Ba₂La₂Mn₄O₁₁ in I4/mmm, no. 139 (double counting: following, kelvin: 600) was studied in PBEsol+DMFT at 600 K, where its relative spectral weight of the magnetic ions at the poorer edge of that gap equals 65 %.